Compound	Space group	Case	observed	Method	Remark	Result
SnO (stannous oxide)	Pmn2<sub>1</sub>	atomically thin sheet, N = 4 layers	-	PBE+D3(BJ)	-	mean nearest-neighbour (NN) spacing 2.153 Å; thickness t measured between outermost atomic centres 19.97 Å; average interlayer spacing 5.759 Å
D03 triiron silicide (110)	-	7.9 Å thick layer	-	DFT-PBE	doubtful	DOS within ~0.2 eV of E<sub>F</sub> 0.892 states/eV per atom
Ag3Li2Cd	P-3m1	-	-	DFT (LDA)	-	volume 15.4 Å³ per atom
anatase TiO2	I41/amd	(110) surface, 5.4 Å film	TiO2 (anatase, I41/amd): mean surface energy 0.74 J/m² (anhydrous surface)	PET-OMat-S+D3(BJ) (machine-learned potential)	-	surface energy γ 1.24 J m-2
ordered Hf<sub>0.25</sub>Zr<sub>0.25</sub>Ti<sub>0.5</sub>O<sub>2</sub>	I-4	-	-	DFT (LDA)	doubtful: it includes the strain energy of another functional's geometry	enthalpy of formation -3.67 eV/atom
lautite (CuAsS)	-	-	-	WC	-	theoretical energy band gap 0.00 eV
AgNa<sub>4</sub>Cl<sub>5</sub>	C2/m	S on the Cl site (site 3 of 3), 1 of 15 replaced	-	DFT-PBEsol	-	net spin magnetization integrated over the cell 1 Bohr magnetons; largest atomic spin magnetic moment 0.320 Bohr magnetons
2H-tin(IV) sulfide	P-3m1	atomically thin sheet, N = 2 layers	-	r2SCAN+D3(BJ)	-	CBM effective mass 0.39 mₑ
NbZr<sub>2</sub>N<sub>3</sub>	P-3m1	B on the N site (next to 6 Zr), 1 of 12 replaced	-	DFT-PBE	-	DOS within ~0.4 eV of E<sub>F</sub> 0.340 states/eV per atom
ordered W<sub>0.5</sub>Mo<sub>0.5</sub>SSe	Pm	atomically thin sheet, 1L nanosheet	-	DFT (LDA)	doubtful	electron affinity (EA) 4.53 eV
HfTi<sub>2</sub>CN<sub>2</sub>	Imm2	-	-	PET-OMat-S (machine-learned potential)	-	bulk modulus B<sub>0</sub> 251 GPa
La<sub>4</sub>Zn<sub>8</sub>C<sub>4</sub>AsP<sub>3</sub>	I4mm	-	-	DFT-PBE	-	enthalpy of formation -0.23 eV/atom
NbSiAs	P4/nmm	-	-	DFT (r2SCAN)	doubtful: it includes the strain energy of another functional's geometry	enthalpy of formation -0.65 eV/atom
ordered Ba<sub>0.8</sub>Sr<sub>0.2</sub>	-	(100) thin film, roughly 11 Å in thickness, corresponding to a {210} face of the cubic parent	-	DFT-PBEsol	-	WF 2.36 eV
WNbGeSi3	Pm	-	-	DFT-PBE	doubtful: it includes the strain energy of another functional's geometry	enthalpy of formation -0.31 eV/atom
SnPdNiAu (11-20)	P3m1	4.0 Å thick layer	-	DFT-PBE	-	DOS within ~0.2 eV of E<sub>F</sub> 0.676 states/eV per atom
ordered PtS<sub>0.5</sub>Se<sub>1.5</sub>	P3m1	Sb on the S site, 1 of 4 replaced	-	DFT (LDA)	doubtful: it includes the strain energy of another functional's geometry	ΔE<sub>sub</sub> 0.23 eV
Ni<sub>2</sub>SrGe<sub>2</sub> (100)	I4/mmm	6.3 Å thick layer	-	DFT-PBE	-	DOS within ~0.2 eV of E<sub>F</sub> 0.490 states/eV per atom
PtRhRu<sub>2</sub>	P3m1	Co on the Ru site (next to 3 Pt and 9 Ru), 25% Co doping	-	DFT-PBEsol	-	DOS within ~0.4 eV of E<sub>F</sub> 1.246 states/eV per atom; spin polarization near E<sub>F</sub> -5.38 %; net spin magnetization integrated over the cell 2.041 Bohr magnetons; largest atomic spin magnetic moment 1.592 Bohr magnetons
ordered Mg<sub>0.5</sub>Cd<sub>0.5</sub>In<sub>2</sub>O<sub>4</sub>	F-43m	-	-	DFT-PBEsol	-	volume 13.6 Å³ per atom
CuPt-type Ga<sub>0.5</sub>In<sub>0.5</sub>As	-	-	-	PBE+D3	-	theoretical gap between the highest occupied and lowest unoccupied levels 0.000 eV
AuAg (101)	P4/mmm	7.0 Å thick layer	-	DFT-PBEsol	-	WF 4.94 eV
MoHfSi (001)	Pnma	12.3 Å thick layer	-	DFT-PBE	-	DOS within ~0.2 eV of E<sub>F</sub> 0.539 states/eV per atom
AlMoB	C2/c	Zn on the Al site, 1 of 10 replaced	-	vdW-DF-C09	doubtful: it includes the strain energy of another functional's geometry	ΔE<sub>sub</sub> 0.11 eV